First-principles data

TiTeS [P-3m1]
functional: r²SCAN+rVV10
crystal density: 5.02 g/cm³
energy above the lowest-energy combination of other phases: 68 meV/atom
cohesive energy E_c: 4.64 eV atom⁻¹
electronic density of states at the Fermi level N(E_F): 0.46 per eV per atom

Li7W5O16 [P1]
functional: r²SCAN+U+rVV10
crystal density: 7.05 g/cm³
energy above the lowest-energy combination of other phases: 53 meV/atom

Cu8Ga [I4/mmm]
functional: r²SCAN+rVV10
crystal density: 9.19 g/cm³
energy above the lowest-energy combination of other phases: 5 meV/atom
cohesive energy E_c: 4.06 eV atom⁻¹
electronic density of states at the Fermi level N(E_F): 0.30 per eV per atom

Na2UTe2O10 [C2/m]
functional: r²SCAN+rVV10
crystal density: 5.69 g/cm³
energy above the lowest-energy combination of other phases: 36 meV/atom
cohesive energy E_c: 4.69 eV atom⁻¹

KCa2Si3O8(OH) [P-1]
functional: r2SCAN meta-GGA
crystal density: 2.89 g/cm³
energy above the lowest-energy combination of other phases: 4 meV/atom
cohesive energy E_c: 5.85 eV atom⁻¹

VAu4 [I4/m]
functional: r2SCAN meta-GGA
crystal density: 16.38 g/cm³
energy above the lowest-energy combination of other phases: 17 meV/atom
cohesive energy E_c: 3.76 eV atom⁻¹
electronic density of states at the Fermi level N(E_F): 0.37 per eV per atom

Hf3ZrBN3 [Pm-3m]
functional: r2SCAN meta-GGA
crystal density: 11.53 g/cm³
energy above the lowest-energy combination of other phases: 8 meV/atom
cohesive energy E_c: 7.35 eV atom⁻¹
electronic density of states at the Fermi level N(E_F): 0.26 per eV per atom

LaY31Ag32 [Im-3m]
functional: r2SCAN meta-GGA
crystal density: 6.88 g/cm³
energy above the lowest-energy combination of other phases: 0 meV/atom
cohesive energy E_c: 3.81 eV atom⁻¹
electronic density of states at the Fermi level N(E_F): 0.57 per eV per atom

Lu3In [P63/mmc]
functional: r2SCAN meta-GGA
crystal density: 10.07 g/cm³
energy above the lowest-energy combination of other phases: 11 meV/atom
cohesive energy E_c: 4.15 eV atom⁻¹
electronic density of states at the Fermi level N(E_F): 0.89 per eV per atom

K2CoCr4O14·2H2O [P-1]
functional: r²SCAN+rVV10
crystal density: 2.89 g/cm³
energy above the lowest-energy combination of other phases: 11 meV/atom
cohesive energy E_c: 4.55 eV atom⁻¹

O-form diphosphorus pentoxide
functional: r2SCAN meta-GGA
crystal density: 2.66 g/cm³
energy above the lowest-energy combination of other phases: 7 meV/atom
cohesive energy E_c: 5.11 eV atom⁻¹
measured: density = 2.72 g/cm³ (O-form, orthorhombic); P4O10 (phase not stated): cohesive energy = 6734.3 kJ/mol (298 K)

K2CuNbSe4 [Fddd]
functional: r2SCAN meta-GGA
crystal density: 3.88 g/cm³
energy above the lowest-energy combination of other phases: -4 meV/atom
cohesive energy E_c: 3.88 eV atom⁻¹

Hg2Sn3Se8 [C2/m]
functional: r²SCAN+rVV10
crystal density: 6.72 g/cm³
energy above the lowest-energy combination of other phases: 30 meV/atom
cohesive energy E_c: 2.93 eV atom⁻¹

LiMg3Zn [R3m]
functional: r2SCAN meta-GGA
crystal density: 2.55 g/cm³
energy above the lowest-energy combination of other phases: 33 meV/atom
cohesive energy E_c: 1.72 eV atom⁻¹
electronic density of states at the Fermi level N(E_F): 0.23 per eV per atom

Ti(CO3)2 [P21/c], no spin
functional: r2SCAN meta-GGA
crystal density: 2.79 g/cm³
cohesive energy E_c: 6.09 eV atom⁻¹

AgAu4Sn [C2/m]
functional: r2SCAN meta-GGA
crystal density: 15.28 g/cm³
energy above the lowest-energy combination of other phases: 53 meV/atom
cohesive energy E_c: 3.33 eV atom⁻¹
electronic density of states at the Fermi level N(E_F): 0.25 per eV per atom

LaY15Au16 [Fm-3m]
functional: r2SCAN meta-GGA
crystal density: 10.30 g/cm³
energy above the lowest-energy combination of other phases: 45 meV/atom
cohesive energy E_c: 4.67 eV atom⁻¹
electronic density of states at the Fermi level N(E_F): 0.49 per eV per atom

YScSe3 [Pnma]
functional: r2SCAN meta-GGA
crystal density: 5.07 g/cm³
energy above the lowest-energy combination of other phases: 22 meV/atom
cohesive energy E_c: 5.21 eV atom⁻¹

Fe6Ga2B [Fm-3m]
functional: r2SCAN meta-GGA
crystal density: 7.58 g/cm³
energy above the lowest-energy combination of other phases: 146 meV/atom
cohesive energy E_c: 4.44 eV atom⁻¹
electronic density of states at the Fermi level N(E_F): 0.80 per eV per atom

BaCu2Sb2 [P4/nmm]
functional: r2SCAN meta-GGA
crystal density: 7.14 g/cm³
energy above the lowest-energy combination of other phases: -9 meV/atom
cohesive energy E_c: 3.53 eV atom⁻¹
electronic density of states at the Fermi level N(E_F): 0.32 per eV per atom

KInSe2 [I-42d]
functional: r2SCAN meta-GGA
crystal density: 3.95 g/cm³
energy above the lowest-energy combination of other phases: 36 meV/atom
cohesive energy E_c: 3.16 eV atom⁻¹

potassium dimolybdate (K2Mo2O7) [P-1]
functional: r2SCAN meta-GGA
crystal density: 3.61 g/cm³
energy above the lowest-energy combination of other phases: -20 meV/atom
cohesive energy E_c: 5.24 eV atom⁻¹

Sr3Ni2Cu4P6 [Immm]
functional: r²SCAN+rVV10
crystal density: 5.49 g/cm³
energy above the lowest-energy combination of other phases: 37 meV/atom
cohesive energy E_c: 4.28 eV atom⁻¹
electronic density of states at the Fermi level N(E_F): 0.36 per eV per atom

Ti5Sn3 [P63/mcm]
functional: DFT-LDA
crystal density: 6.88 g/cm³
energy above the lowest-energy combination of other phases: 2 meV/atom
electronic density of states at the Fermi level N(E_F): 0.71 per eV per atom